Calculated properties

At the PBEsol ΔSCF on r²SCAN+rVV10 geometries level, a surface Hf atom (bonded to 5 O, and to O of the adsorbate; 1.5 Å below the adsorbate-free surface's top heavy atom) beside intact adsorbed MeCHO on hydroxylated monoclinic HfO₂ (1̄11) facet with 2.3 terminal OH and 2.3 μ-OH groups per nm² (0.76 nm⁻² coverage) (remark: its lab check passed, but had no case like this; its calibration, in a metal, may not carry over; a bond of the surface opens; less sure for a transition metal in a compound) shows a core-level Hf 4f7/2 binding energy (from the vacuum level of the adsorbate-free surface, calibrated to one measured line) of 20.86 eV.